the reaction AlCl3* → AlCl2* + Cl* on Rh(111) by RPBE//rev-vdW-DF2 (remark: this method puts whole depositions too far uphill) => reaction energy with each species adsorbed separately -0.14 eV
the reaction acac* + NH3* → Hacac* + NH2* on Cu(111), Hacac: acetylacetone (enol), acac: acetylacetonate by r²SCAN+rVV10//rev-vdW-DF2 (remark: not checked against measurements) => reaction energy with each species adsorbed separately 0.64 eV